Calculations on the (111) surface of ZrSi2 (Cmcm) (outer planes as cut: Si2/Si/Zr/Zr at depths of 0.0/0.8/0.9/1.7 Å, axes: 3.7 × 14.8 × 3.7 Å) with RPBE//rev-vdW-DF2 (remark: not checked against measurements) yield a work function of 4.4 eV. As measured, ZrSi2 (Cmcm) has a work function of 3.9 eV.
With GGA-PBEsol, we obtain for monoclinic (P21/c) Hf0.5Zr0.5O2 with Ti on 6.25% of the cation sites (clamped to the polar phase's (001) plane at -3% biaxial strain, in its own lowest orientation, one quasi-random Hf15Zr15Ti2O64 cell) (remark: not checked against measurements) a mean strain-clamped static permittivity, electronic plus ionic of 19.3, an out-of-plane static permittivity at fixed strain, long axis along the film normal and twofold axis in plane of 16.2, a mean high-frequency relative permittivity of 5.32, a smallest principal static relative permittivity, strain-clamped of 15.8, a middle eigenvalue of the static dielectric tensor at fixed strain of 20.3 and a largest principal low-frequency dielectric constant, clamped (fixed strain) of 21.7.